DFT results

Zr3Ir (Pm-3n)
functional: vdW-DF3-opt2
DOS near EF (about ±0.4 eV): 1.214 states/eV per atom

HfCoNi4 (F-43m), Au_Ni, 1 out of 16
functional: HSE06
DOS near EF (about ±0.4 eV): 0.398 states/eV per atom
near-EF spin polarization: -21.90 %
M_tot per cell: 12.02 Bohr magnetons
largest single-site spin moment (m_max): 1.941 Bohr magnetons

ZrNiAuAl (P-6m2), Au_Al⁰, 32-atom simulation cell
functional: r2SCAN+SOC
DOS near EF (about ±0.4 eV): 0.453 states/eV per atom

Ta3Nb4CN6 (I4mm)
functional: r2SCAN+SOC
DOS near EF (about ±0.4 eV): 0.403 states/eV per atom

SrHN (Cmcm), (001) surface, 16.3 Å film
functional: HSE06
calculated min. direct gap: 2.374 eV

Mg9In2Sn (P4/mmm), V_Mg⁰ (site 2 of 4), 24-atom simulation cell
functional: r2SCAN+D3(BJ)
DOS near EF (about ±0.4 eV): 0.387 states/eV per atom

Hf2VTe6 (P-1), Cr_V, 1 out of 4
functional: HSE06
remark: doubtful: it includes the strain energy of another functional's geometry
substitution energy E_sub: 0.71 eV

orthorhombic MnNiGe, V_Mn⁰, relative to the pure elements, supercell of 24 atoms
functional: HSE06
remark: doubtful: it includes the strain energy of another functional's geometry
formation energy E_f: 1.23 eV

LuY2Fe3Co6 (R-3m)
functional: SevenNet-0 (machine-learned potential)
average volume per atom: 14.6 A^3/atom

InAl3P2Sb2 (P3m1), (11-20) surface, 10.4 Å film
functional: GGA-PBEsol
electron affinity χ: 4.04 eV

cubic CaZrF6 (Fm-3m), (001) surface, 8.5 Å film
functional: HSE06
ionization energy: 11.31 eV

DyCu4Al8 (C2/m), Zn_Cu, 1 out of 8
functional: GGA-PBEsol
substitution energy E_sub: 0.72 eV

NbNiCuAl (F-43m), (110) slab, film thickness 8.5 Å
functional: MGGAC
DOS near EF (about ±0.2 eV): 0.475 states/eV per atom

K2MgSnS4 (I-42m)
functional: HSE06
average volume per atom: 25.5 A^3/atom

orthorhombic ErMnO3, (001) slab, film thickness 5.2 Å
functional: HSE06
electron affinity χ: 3.57 eV

Tl3PO4 (P63)
functional: LDA
remark: doubtful: it includes the strain energy of another functional's geometry
E_form: -1.66 eV per atom